First-principles data

The initial uptake of bis(cyclopentadienyl)dimethylhafnium after the inhibitor bis(dimethylamino)dimethylsilane (100 Pa; a layer with a one-molecule gap in each cell wherever it stays) on bare Cu(111) surface relative to amorphous SiO2 with 4.1 OH nm⁻² (10 Pa precursor partial pressure) was studied in transition-state theory on optB88-vdW//r2SCAN+rVV10 (no better than guessing on published processes) (remark: r2SCAN+rVV10 missed its lab check on sticking probabilities; first steps on ideal surfaces, not a film's selectivity; one patch of a glass that a learned potential made; the limits are for a further step that takes 1 s or no time; the slab has a lower form; this approach missed its lab check on selectivity; uptake on Cu(111) may be too high; uptake on SiO2 is rough), where its lower limit of log10 of the uptake-rate ratio Cu(111)/SiO2 at 150 °C equals -9.0, its lower limit of log10 of the uptake-rate ratio Cu(111)/SiO2 at 250 °C equals -7.6, its lower limit of log10 of the uptake-rate ratio Cu(111)/SiO2 at 350 °C equals -6.4, its upper bound of log_10(r_Cu(111)/r_SiO2), r = uptake rate, at 150 °C equals -3.3, its upper bound of log_10(r_Cu(111)/r_SiO2), r = uptake rate, at 250 °C equals -2.7 and its upper bound of log_10(r_Cu(111)/r_SiO2), r = uptake rate, at 350 °C equals -2.3.